Crystal  System  Method  Remark  Energy of the heaped or upright form less the flat-lying form [eV]
5-atom Ni cluster on the bare (001) surface of tetragonal, β-Mo2N-type W2N  unreacted adsorbed state  DFT-PBEsol  the same calculation in r2SCAN+rVV10 missed its lab check; rests on an intact structure that is metastable against reacting with the surface; the surface is metastable, as it has a lower form  1.37
a 4-atom Ru cluster on bare TaC(100)  unreacted with the surface  DFT-PBEsol  the same calculation in r2SCAN+rVV10 missed its lab check; its magnetic state differs between methods  1.18
cluster of 6 Pt atoms on the bare (0001) surface of α-Al2O3  unreacted adsorbed state  r²SCAN+rVV10  this method missed its lab check; the flat form may be barely stable, or a saddle; the flat form isn't level  -0.11
Ta4/Co(0001)  unreacted adsorbed state  r²SCAN+rVV10  this method missed its lab check  0.97
Nb6/W(110)  unreacted adsorbed state  RPBE  the same calculation in r2SCAN+rVV10 missed its lab check  1.53
cluster of 5 Sn atoms on Si(111) terminated by a single H on each top Si atom  unreacted adsorbed state  DFT-PBEsol  the same calculation in r2SCAN+rVV10 missed its lab check; rests on an intact structure that is metastable against reacting with the surface  -1.15
Mo6 cluster adsorbed on the clean (-111) surface of monoclinic HfO2  unreacted adsorbed state  r²SCAN+rVV10  this method missed its lab check  -1.33
Au_2 on the (101) surface of α-cristobalite SiO2 bearing 4.9 F atoms per nm²  unreacted adsorbed state  rev-vdW-DF2  the same calculation in r2SCAN+rVV10 missed its lab check  -0.08